When a neutral In-on-Hg antisite (11-fold site) in Ba3Hg10In in C2/m (28-atom cell, from the pure elements) is calculated with GGA-PBEsol, the defect formation energy is 0.0 eV.

When a P substitutional on N (next to 3 Ga and 3 In) in rhombohedral ScIn₂GaN₄ in R3m (dopant: P, 6.25%) is calculated with HSE, the computed width of the largest electronic gap close to E_F is 1.317 eV and the computed HOMO-LUMO gap is 1.317 eV.

When an Al substitutional on Zn in orthorhombic MgCdZnSe₃ in Imm2 (substitution level 1/5) is calculated with N12 (remark: doubtful: it includes the strain energy of another functional's geometry), the ΔE_sub is 1.0 eV.

We ran GGA-PBEsol on tetragonal Cu₂PdCo₄Ni in P4/mmm and found that its volume per atom is 11 Å3/atom.

We ran r2SCAN+D3(BJ) on monoclinic HfTiSnS₆ in Cm and found that its a-axis length is 13.20 angstrom, its unit cell dimension b is 3.568 angstrom, its unit-cell parameter c is 8.631 angstrom, its density ρ is 4.558 g/cm3, its mean NN distance is 2.469 angstrom and its β (conventional cell) is 105.6 °.

We ran TASK on tetragonal W₆Mo in I4/mmm and found that its D(E) averaged from about 0.2 eV below to about 0.2 eV above E_F is 0.409 states/eV per atom.

We ran HLE17 on a thin film exposing the (110) face of SnAu (~15 Å thick, outermost Sn replaced by In) (remark: doubtful) and found that its work function Φ is 4.8 eV.

When a (112̄0)-oriented surface of rhombohedral Pt₂NiSi₄ in R3̄m (t_film = 5.7 Å) is calculated with HISS, the work function Φ is 5.0 eV.